Simulation summary

## tetragonal Li2LuScO4 [I-4m2]
r²SCAN results
ion-clamped dielectric constant (r²SCAN): 3.81

## K6Po2Te [Immm]
r2SCAN+rVV10 results
volume per atom: 46.6 Å^3/atom

## PbS [P213]
r2SCAN+rVV10 results
magnetic moment: 0.00 μ_B/atom

## monoclinic MgCoF5 [C2/c]
r2SCAN+U results
volume per atom: 12.0 Å^3/atom

## WI3 [P63/mcm]
r2SCAN+U results
highest magnetic moment on any atom: 2.24 Bohr magnetons
saturation magnetisation μ_0M_s: 0.00 T
energy advantage of parallel spin alignment over the best alternative arrangement: -129.1 meV per magnetic atom

## rhombohedral Zr3N3SCl [R-3m]
r2SCAN+rVV10 results
E_f: -2.10 eV atom⁻¹

## Sr5Re2O12 [R-3]
r²SCAN results
volume per atom: 14.3 Å^3/atom

## monoclinic CsKCoO3 [P2_1/m]
r2SCANh results
theoretical minimum direct band gap: 2.56 eV
density ρ: 3.87 g/cm^3

## rhombohedral ErTmN2 [R-3m]
GGA-PBEsol results
E_f: -1.95 eV atom⁻¹

## tetragonal K2CuAuCl6 [I4/mmm]
HSE results
theoretical energy gap: 0.51 eV

## orthorhombic KFePdF6 [Pnma]
r2SCAN linear response results
spin-wave bandwidth (linear response): 326 meV
Curie-Weiss temperature from linear response: -440 K
spin-wave velocity (linear response): 33.9 km/s

## tetragonal BaSrNiPoO6 [I-4]
r2SCAN+U results
magnetic moment: 0.00 μ_B/atom

## trigonal K2Al2V2O9 [P-3m1]
r2SCAN+U results
theoretical energy gap: 3.63 eV

## trigonal CuScP2Se6 [P-31c]
HSE results
theoretical energy gap: 1.78 eV

## tetragonal CsNa2Pb2Cl7 [I4/mmm]
r²SCAN results
density ρ: 3.76 g/cm^3
signed distance to the hull of all other phases (positive above): 49 meV atom⁻¹
cohesive energy per atom: 3.21 eV atom⁻¹

## scheelite-type barium molybdate(VI) [I4_1/a]
r2SCANh results
E_f: -2.74 eV atom⁻¹
measured: formation enthalpy -370 kcal/mol (298 K)